First-principles data

Task: estimate the r2SCAN+SOC result for a neutral Se-on-Sn antisite in Ag2CuSnSe4 (space group I-42m) (32-atom cell).
Answer: D(E) averaged from about 0.4 eV below to about 0.4 eV above E_F 0.498 states/eV per atom

Q: What does DFT (PBEsol) give for ordered Sc0.2In0.6Ga0.2N (space group R3m, #160)?
A: The lowest optical phonon frequency at Γ (imaginary shown as negative) is 50.11 cm-1.

Q: What does DFT (r2SCAN) give for a gold-for-tungsten substitution (Au(W)) in WV2O6 (space group P4_2/mnm, #136) (sublattice concentration 1/4)?
A: The cell parameter a is 4.622 angstrom, the c lattice constant is 8.948 angstrom, the average distance from the dopant site to its 6 nearest neighbors is 2.226 angstrom and the volumetric strain based on volume per atom is 0.956 %.

Task: estimate the MS-PBEl result for a phosphorus-for-sulfur substitution (PS) (site 1 of 2) in In3Ga3S2Te4 (space group Cm, #8) (sublattice concentration 1/6).
Answer: computed largest energy gap near the Fermi level 0.848 eV and computed gap between the highest occupied and lowest unoccupied levels 0.000 eV

Task: estimate the hybrid DFT (HSE06) result for a neutral arsenic antisite on the antimony site (AsSb) (site 2 of 3) in ordered AlAs0.4Sb0.6 (space group R3m, #160) (40-site supercell, all Δμ = 0 relative to the elemental phases) (remark: doubtful: it includes the strain energy of another functional's geometry).
Answer: E_f -0.67 eV

Task: estimate the hybrid DFT (HSE06) result for Cu2CdSiS4 (space group I-42m, #121).
Answer: computed energy band gap 2.30 eV
In experiments on Cu2CdSiS4 (wurtz-stannite, Pmn21), the band gap is 2.45 eV (300 K, indirect).

Task: estimate the hybrid DFT (HSE06) result for the CaLa2Zn (110) surface (space group P4mm, #99) (slab thickness = 10.3 Å).
Answer: electron work function 2.81 eV

Q: What does DFT (PBEsol) give for SnGePt2O8 (space group Immm)?
A: The formation energy per atom is -1.11 eV per atom.

Task: estimate the hybrid DFT (HSE06) result for the BaCa2Sn (001) surface (space group Cmcm, #63) (slab thickness = 9.0 Å).
Answer: D(E) averaged from about 0.2 eV below to about 0.2 eV above E_F 0.950 states/eV per atom

Q: What does DFT (r2SCAN) give for a neutral Al-on-Nb antisite in SrNbIr2Al (space group I-4m2) (25-atom cell)?
A: The mean outward displacement of first-shell atoms from the defect site is 0.012 angstrom and the max. displacement of host atoms is 0.041 angstrom.

Q: What does DFT (PBEsol) give for a neutral copper antisite on the zinc site (CuZn) (site 1 of 3) in MgLa2Cu3Zn4 (space group P-4m2, #115) (40-atom supercell)?
A: The D(E) averaged from about 0.4 eV below to about 0.4 eV above E_F is 0.687 states/eV per atom.

Task: estimate the DFT (LDA) result for an ultrathin sheet of Ti2CF2 MXene (2-layer slab).
Answer: D(E) averaged from about 0.2 eV below to about 0.2 eV above E_F 0.364 states/eV per atom

Q: What does GFN1-xTB (tight binding) give for SiGe4C3 (space group I-42m, #121)?
A: The Hill shear modulus is 67.97 GPa, the Young's modulus (Voigt–Reuss–Hill average) is 172.3 GPa, the c11 is 192.2 GPa, the c12 is 86.47 GPa, the c13 is 90.32 GPa and the c33 is 193.9 GPa.

Task: estimate the sX-LDA result for the AgIBr2 (100) surface (space group C2/m, #12) (slab thickness = 7.4 Å).
Answer: computed energy band gap 1.46 eV

Q: What does DFT (r2SCAN) give for a neutral vanadium antisite on the chromium site in V2CrMn (space group Fm-3m, #225) (32-atom supercell)?
A: The mean outward displacement of first-shell atoms from the defect site is 0.024 angstrom and the max. displacement of host atoms is 0.024 angstrom.

Task: estimate the rev-vdW-DF2 result for an yttrium-for-lanthanum substitution (YLa) in La3IrIn3Sn2 (space group P-62m, #189) (Y doping level: 16.7%).
Answer: D(E) averaged from about 0.4 eV below to about 0.4 eV above E_F 0.426 states/eV per atom

Q: What does DFT (PBEsol) give for the ordered Cd0.6Zn0.4Se0.4Te0.6 (100) surface (space group Imm2, #44) (slab thickness = 8.7 Å)?
A: The ionization potential is 5.24 eV.

Q: What does DFT (r2SCAN) give for MgCoAs (space group Pnma, #62)?
A: The D(E) averaged from about 0.4 eV below to about 0.4 eV above E_F is 0.571 states/eV per atom.

Task: estimate the hybrid DFT (HSE06) result for the Hf2MoPtSi2 (100) surface (space group Pmn2_1, #31) (slab thickness = 11.1 Å).
Answer: electron work function 3.95 eV

Task: estimate the DFT (PBEsol) result for a carbon-for-nitrogen substitution (CN) (4-fold site) in Li4Ca3Si2N6 (space group C2/m, #12) (sublattice concentration 1/12).
Answer: substitution energy 3.59 eV

Q: What does DFT (PBEsol) give for a thin (001)-oriented layer of Rb2HgGeSe4 (slab thickness of about 14 Å, indexed in the ordered cell, Se atoms nearest the surface replaced with Te) (remark: doubtful: the cells may differ in a second way, such as a distortion that only some of them made, so their differences needn't come from the stated change)?
A: The ionization potential is 4.51 eV.

Task: estimate the DFT (PBEsol) result for a neutral iodine vacancy (VI) (5-fold site) in Rb2PdI6 (space group I4/m, #87) (36-atom supercell).
Answer: net spin magnetisation per cell 1 μ_B and largest local magnetic moment (spin contribution) 0.300 μ_B

Q: What does hybrid DFT (HSE06) give for a neutral Ir vacancy (10-fold site) in Y4Ir4Ga (space group C2/m) (27-atom cell)?
A: The D(E) averaged from about 0.4 eV below to about 0.4 eV above E_F is 0.457 states/eV per atom.

Q: What does HSE12s give for a sulfur-for-nitrogen substitution (SN) (site 1 of 2) in Sc2Hf3NbN6 (space group C2/m, #12) (sublattice concentration 1/18)?
A: The D(E) averaged from about 0.4 eV below to about 0.4 eV above E_F is 0.199 states/eV per atom.

Q: What does DFT (LDA) give for a neutral phosphorus antisite on the boron site (PB) (next to 4 P) in B6P3AsSb2 (space group Cm, #8) (36-site supercell, all Δμ = 0 relative to the elemental phases) (remark: doubtful: it includes the strain energy of another functional's geometry)?
A: The E_f is 2.08 eV.

Task: estimate the DFT (r2SCAN) result for TiNb2C (space group Pmn2_1, #31).
Answer: formation energy per atom -0.44 eV per atom

Task: estimate the DFT (PBEsol) result for the TaV4Ga3 (100) surface (space group Immm, #71) (slab thickness = 8.5 Å).
Answer: D(E) averaged from about 0.2 eV below to about 0.2 eV above E_F 0.789 states/eV per atom

Task: estimate the DFT (r2SCAN) result for Al substituting for Co (site 2 of 3) in Ti6MoCo5 (space group C2/m) (1 in 15) (remark: doubtful: the cells may be in different spin or electronic states, so their differences needn't come from the stated change).
Answer: D(E) averaged from about 0.4 eV below to about 0.4 eV above E_F 0.587 states/eV per atom and net spin magnetisation per cell 8.693 μ_B

Q: What does r2SCAN+rVV10 give for an ultrathin sheet of ZrSnS4 (space group Pmn2_1, #31) (1L nanosheet)?
A: The mean NN distance is 2.557 angstrom, the vertical height h between the lowest and highest atoms is 2.919 angstrom, the cell parameter a is 3.657 angstrom and the b is 6.411 angstrom.

Task: estimate the DFT (PBEsol) result for a neutral nickel antisite on the magnesium site (NiMg) in MgRuNiGa (space group F-43m, #216) (32-atom supercell).
Answer: D(E) averaged from about 0.4 eV below to about 0.4 eV above E_F 0.517 states/eV per atom

Q: What does PET-MAD-S 1.6 (machine-learned potential) give for SnGeSiC7 (space group Cm, #8)?
A: The aggregate shear-wave velocity V_S is 5.705 km s⁻¹ and the Debye temperature from elastic wave velocities is 884.0 K.

Task: estimate the MACE-MPA-0 (machine-learned potential) result for Hf2Ti2C3N (space group R-3m).
Answer: mean atomic volume 11.3 Å³/atom